Crystal & Case & Theory & Remark & Oxygen-17 quadrupolar coupling C_Q [MHz] \\
\hline
amorphous InGaZnO₄ (a-InGaZnO₄) & O atom (bonded to 1 In, 1 Ga and 2 Zn; 3.10 Å from the defect) at interstitial H (charge +1; as a hydroxyl; nearest metals Zn at 2.3 Å, Zn at 2.3 Å, Zn at 2.6 Å, Zn at 2.6 Å and In at 2.8 Å) & HSE06 on r2SCAN geometries & such values missed their lab check; a learned potential made the glass & 4.00 \\